Formula; Space group; Case; Method; Remark; Energy of formation [eV]
Al5N2P2As; R3m; Va_{N}^× (site 1 of 2), 30-atom cell, chemical potentials of the pure elements; AM05; doubtful: it includes the strain energy of another functional's geometry; 3.49
Sn2SSe; R-3m; Va_{Sn}^× (next to 6 Se), 32-atom cell, chemical potentials of the pure elements; PBE; doubtful: it includes the strain energy of another functional's geometry; 0.54
CaF2; Pnma; neutral F vacancy (3-fold site), 24-atom cell, F-rich; PW91; doubtful: it includes the strain energy of another functional's geometry; 6.92
Sb4S3Te3; P-1; neutral Te vacancy (3-fold site), 30-atom cell, from the pure elements; LAK; doubtful: it includes the strain energy of another functional's geometry; 0.33
Sc3In2N5; C2/m; Sc_{In}^×, 30-atom cell, chemical potentials of the pure elements; PET-OMAD-S (machine-learned potential); -; -4.57
Sn4As3; R-3m; Va_{As}^× (site 1 of 2), supercell size: 28 atoms, chemical potential limit: Sn-rich; r2SCAN+rVV10; doubtful: it includes the strain energy of another functional's geometry; 1.30
ScAlGa6O12; P1; neutral Sc-on-Ga antisite (site 1 of 6), 40-atom cell, from the pure elements; rSCAN; doubtful: it includes the strain energy of another functional's geometry; -4.51
Fe5Co3; Im-3m; Va_{Fe}^× (next to 8 Fe), supercell size: 32 atoms, chemical potential limit: Co-rich; PBEsol; -; 1.78
HfTiCo2Sb2; R3m; Co_{Hf}^×, 24-atom cell, chemical potentials of the pure elements; r2SCAN; doubtful: it includes the strain energy of another functional's geometry; 3.06
trigonal Se; P3_221; H_{i}^×, 27-atom cell, chemical potentials of the pure elements; LDA; doubtful: it includes the strain energy of another functional's geometry; 0.50
ScCu3In2O6; C2/m; neutral Sc-on-In antisite, 36-atom cell, from the pure elements; PET-OMat-S (machine-learned potential); -; -4.91
rock-salt SnSe; Fm-3m; neutral Sn interstitial, 32-atom cell, Se-rich; PET-MAD-S 1.6 (machine-learned potential); -; 2.61
MgHgI4; P21/m; neutral I-on-Hg antisite, 24-atom cell, from the pure elements; PET-OMat-S+D3(BJ) (machine-learned potential); -; 1.19
fluorite-type NbH2; Fm-3m; neutral Nb vacancy, 24-atom cell, Nb-rich; BLYP; doubtful: it includes the strain energy of another functional's geometry; 0.98
Ti2Ta2NbVC6; Amm2; Va_{C}^× (site 3 of 6), 24-atom cell, chemical potentials of the pure elements; r2SCAN; -; 0.71
GaAl3O6; R3; Va_{Al}^× (site 2 of 3), 40-atom cell, chemical potentials of the pure elements; PBE; -; 11.59
YScIn2N4; Pmmm; neutral N interstitial, 32-atom cell, from the pure elements; PET-OMat-S+D3(BJ) (machine-learned potential); -; 2.20
Th2N2Se; I4/mmm; Va_{Se}^×, 25-atom cell, chemical potentials of the pure elements; PBEsol; -; 4.33
Cd5S2SeTe2; Cm; neutral Li interstitial, 30-atom cell, from the pure elements; AM05; doubtful: it includes the strain energy of another functional's geometry; -0.42
GeBiSb3Te7; P3m1; neutral Bi-on-Te antisite (site 6 of 7), 36-atom cell, from the pure elements; SevenNet-0 (machine-learned potential); doubtful: it includes the strain energy of another functional's geometry; 0.80
α-ThSi2-type LaSi2; I41/amd; neutral Si vacancy, 30-atom cell, La-rich; MACE-MPA-0 (machine-learned potential); -; -0.70
MgCd2ZnS4; P3m1; Cd_{Zn}^×, biaxially strained by +0.5% in the (0001) plane, supercell of 32 atoms, pure-element chemical potentials; LDA; doubtful: it includes the strain energy of another functional's geometry; 0.23
TaTiAl6; P-6m2; Ti_{Al}^× (site 1 of 2), 24-atom cell, chemical potentials of the pure elements; SevenNet-0 (machine-learned potential); -; -0.19
KFeCl4; P2_1/c; Va_{Cl}^× (site 2 of 4), 24-atom cell, chemical potentials of the pure elements; LDA; doubtful: it includes the strain energy of another functional's geometry; 1.82
Pd3In2PCl; R3m; Va_{Cl}^×, 28-atom cell, chemical potentials of the pure elements; PBEsol; -; 1.73
GaAl3P2Sb2; P-4m2; Al_{Ga}^×, 32-atom cell, chemical potentials of the pure elements; PET-OMAD-S (machine-learned potential); -; 0.02
ferroelectric orthorhombic HfO2; -; Va_{O}^× (4-fold site), supercell size: 24 atoms, chemical potential limit: O-rich; SevenNet-0+D3(BJ) (machine-learned potential); -; 7.26
Mo2SSe3; P3m1; neutral Li interstitial, 24-atom cell, from the pure elements; MACE-MPA-0 (machine-learned potential); doubtful: it includes the strain energy of another functional's geometry; -0.74
MgZnAl4O8; F-43m; neutral H interstitial, 28-atom cell, from the pure elements; PBEsol; -; 2.94
Bi6TeSe5; P3m1; Va_{Se}^× (site 2 of 5), 36-atom cell, chemical potentials of the pure elements; PBEsol+D3(BJ); doubtful: it includes the strain energy of another functional's geometry; 2.18
In2AlSb3; P3m1; Va_{Al}^×, 24-atom cell, chemical potentials of the pure elements; PBE; doubtful: it includes the strain energy of another functional's geometry; 1.57
SrZn2Sb2; P-3m1; Sr_{Zn}^×, 30-atom cell, chemical potentials of the pure elements; PBEsol; -; -0.22